r²SCAN+rVV10 predicts that a C atom (bonded to 2 H, N and C) of intact adsorbed AlH3(NEtMe2) on hydroxylated α-Al2O3(0001) (15.3 bridging OH/nm²) (coverage = 0.73/nm2) has a shortest bond length C-H of 1.09 Å, a longest bond length C-H of 1.10 Å, a bond length C-N of 1.48 Å, a bond length C-C of 1.52 Å and a height above the adsorbate-free surface's top heavy atom of 4.7 Å.
r²SCAN with semicore states gives an O atom (bonded to 2 In and 1 Ga at 1.78 to 2.22 Å) in amorphous oxide of In and Ga in the atomic ratio 2:1 (quenched structure 7, no defects) (remark: such values missed their lab check; a learned potential made the glass) a quadrupole coupling C_Q of ¹⁷O of 5.56 MHz.